Computed values

The Al-Ti pair (Al_Mg–Ti_Mg) in magnesium oxide [Fm-3m, no. 225] (charge 0, spin 3/2, about C2v symmetry) was studied in PBEsol on HSE06 geometries (remark: not a gapped ground state in this method), where its summed spin population Σρ(Al) equals 0.02 electrons, its summed spin population Σρ(Mg) equals 0.44 electrons, its summed spin population Σρ(O) equals 0.59 electrons and its summed spin population Σρ(Ti) equals 1.95 electrons.
Within HSE06, the Al-W pair (Al_Hf–W_Hf) in ordered Hf0.5Zr0.5O2 [Pc, no. 7] (polar orthorhombic phase, Hf and Zr in alternate (001) planes, charge -1, spin 1, about C1 symmetry) is found to have a summed spin population Σρ(Al) of 0.00 electrons, a summed spin population Σρ(Hf) of 0.02 electrons, a summed spin population Σρ(O) of 0.41 electrons, a summed spin population Σρ(W) of 1.51 electrons and a summed spin population Σρ(Zr) of 0.06 electrons.
Within PBEsol on HSE06 geometries, the Ga-Y pair (Ga_Al–Y_Al) in α-alumina (charge -1, spin 1/2, about C1 symmetry) (remark: this charge is never the stable one) is found to have a summed spin population Σρ(Al) of 0.05 electrons, a summed spin population Σρ(Ga) of 0.37 electrons, a summed spin population Σρ(O) of 0.52 electrons and a summed spin population Σρ(Y) of 0.06 electrons.
The Hf-Si pair (Hf_Al–Si_Al) in w-aluminum nitride (charge +1, spin 1/2, about C1 symmetry) was studied in DD-PBE0 on HSE06 geometries (remark: sensitive to the k-mesh), where its summed spin population Σρ(Al) equals 0.22 electrons, its summed spin population Σρ(Hf) equals 0.48 electrons, its summed spin population Σρ(N) equals 0.27 electrons and its summed spin population Σρ(Si) equals 0.02 electrons.
The Al-Al pair (Al_Hf–Al_Hf) in monoclinic hafnium oxide [P2_1/c, no. 14] (charge -1, spin 1/2, about C1 symmetry) was studied in HSE06 (remark: this charge is never the stable one), where its summed spin population Σρ(Al) equals -0.01 electrons, its summed spin population Σρ(Hf) equals -0.01 electrons and its summed spin population Σρ(O) equals 1.02 electrons.